Compound; Space group; Theory; Result
RbUF5; No. 14; r2SCAN+U; magnetisation 0.20 T
Ra2TcF8; C2/m; r²SCAN; magnetisation 0.16 T
Cs2La2PaSe6; No. 12; r2SCAN+rVV10; magnetisation 0.028 T
K7SrGd2B15O30; R32; r²SCAN; magnetisation 0.21 T
C8H12CuN6O4; No. 2; r2SCAN+rVV10; magnetisation 0.040 T
CaMnPdAs2; No. 119; r²SCAN; "magnetisation 0.48 T; spin polarisation at Fermi level -28 %"
Rb3La3PaS8; No. 166; r2SCAN+rVV10; magnetisation 0.024 T
MgMnCu4; No. 216; r²SCAN; "magnetisation 0.60 T; spin polarisation at Fermi level -27 %"